Formula & Symmetry & Case & Method & Surface formation energy of the most stable termination of the (015) facet at the upper limit of the nitrogen chemical potential [J/m^2] & Φ of the (015) surface (lowest-energy termination, N-rich limit) [eV] \\
\hline
Y$_{3}$N$_{2}$ & R$\bar{3}$m & face: (0 1 5), rich: N & r2SCAN meta-GGA & 1.05 & 2.56 \\